Simulation summary

Calculations on cubic ordered CdTe0.75Se0.25 [P-43m, cubic] (under biaxial strain of -1.5% in the (111) plane) with Stillinger-Weber (force field) (remark: without LO-TO splitting) yield a highest optical phonon frequency at Γ of 232 cm^-1.